Simulation summary

Compound  Space group  Case  lab value  Theory  Remark  Theoretical band gap [eV]
Mg3Pd3Ga2  Cmcm  (001) surface, 19.6 Å film  -  HSE06 hybrid DFT  -  0.00
HfB  Cmcm  (001) surface, 6.4 Å film  bulk HfB (phase not stated): band gap 0 eV (a metal, no gap)  DFT (PBEsol)  -  0.00
YSc2Te4  -  (001) film, about 13 Å thick (on the ordered crystal's own axes)  -  HSE06 hybrid DFT  -  0.00
ordered Zn0.5Cd0.25Hg0.25Te0.75Se0.25  Cm, #8  -  -  PBEsol+D3  -  0.41
Hf4CoP  P4/mcc, #124  -  -  r2SCAN meta-GGA  -  0.00
Zr2Nb2CN3  R3m, #160  (11-20) surface, 7.9 Å thick film  -  HSE06 hybrid DFT  -  0.00
SnAs (tin monoarsenide)  I4mm, #107  (100) surface, 9.9 Å thick film  -  r2SCAN+rVV10  -  0.00
MgHfAs2  R-3m, #166  (10-10) surface, 5.5 Å thick film  -  DFT (PBEsol)  doubtful: the gap is so narrow that the bands may be crossed or inverted  0.11
KCuTe  P63/mmc, #194  (11-20) surface, 8.8 Å thick film  -  DFT-LDA  -  1.69
Ti4ZnGeC2  P-6m2, #187  -  -  DFT (PBEsol)  -  0.00
IrNiSi  F-43m  -  -  HSE06 hybrid DFT  -  0.00
LaNiAu2  Cmcm, #63  (001) surface, 11.2 Å thick film  -  HSE06 hybrid DFT  -  0.00